Simulation summary

PET-OMAD-S+D3(BJ) (machine-learned potential) run on monoclinic ordered SnS₁.₇₅Se₀.₂₅ (Pm) (remark: without LO-TO splitting) finished: maximum zone-center phonon frequency (no LO-TO splitting) = 347 cm⁻¹
MEAM (force field) run on SiC3 (R3m), +1.5% biaxial strain in the (0001) plane, other dimensions held finished: total energy per atom referenced to zero strain = 6.323 meV atom⁻¹, half-trace of the in-plane stress tensor (compression negative) = 9.021 GPa
DFT (PBE) run on TaO₂, 2D form finished: vacuum work function = 6.83 eV
MACE-MPA-0+D3(BJ) (machine-learned potential) run on orthorhombic ordered Ta₀.₂₅Nb₀.₇₅N (Pmm2) finished: lowest zone-centre optic mode frequency (negative when imaginary) = 98.00 cm⁻¹
DFT-LDA run on LiNbO3 (C2/m), +0.8% uniaxial strain along [010] (remark: doubtful) finished: hole effective mass m_h* harmonically averaged over directions = 1.397 m_0
DFT (PBEsol) run on trigonal Al₂NP (P3m1), (0001) biaxial strain, ε = +1% finished: lattice parameter along the a axis = 3.491 Å, cell parameter along the c axis = 5.744 Å, density = 2.709 g cm⁻³, mean nearest-neighbour distance = 2.030 Å, shortest N–neighbor distance in the first coordination shell = 1.898 Å, longest N–X distance (X = first-shell neighbor) = 2.068 Å
DFT (PBEsol) run on orthorhombic Pb₃HfTi₂O₉ (Cmmm), at 6 GPa finished: calculated min. direct gap = 2.050 eV
PET-OMAD-S (machine-learned potential) run on rhombohedral BeCd₃Zn₃Se₇ (R3m) finished: ΔH_f = -0.59 eV/atom